Simulation summary

Compound & System & Functional & Wiberg bond index (WBI) for the Si-P bond to the departing group & IAO partial charge of the central Si [e] & Charge of the departing P atom in the intrinsic atomic orbital basis [e] & Wiberg index of the Si–F bond just formed \\
\hline
intermediate in the aqueous cleavage of the Si-P bond of SiH2(OH)-PH2 (a cluster model of phosphorus-doped silicon) by HF2⁻ & 3 further explicit waters, etchant at 1 mol/L, associative path; at this point: adduct & ωB97M-V/SMD//B3LYP-D4 & 0.91 & 1.06 & -0.22 & 0.43 \\